Calculated properties

r²SCAN gives the (10-10) surface of Th2PbC (space group P63/mmc) a surface energy of 1.04 J/m².
G₀W₀@r2SCAN (with r2SCAN's spin-orbit coupling added) predicts that chalcopyrite lithium aluminum ditelluride has a calculated least direct gap by G0W0 with spin-orbit coupling of 3.52 eV and a calculated excess of the least direct gap over the band gap by G0W0 with spin-orbit coupling of 0.00 eV.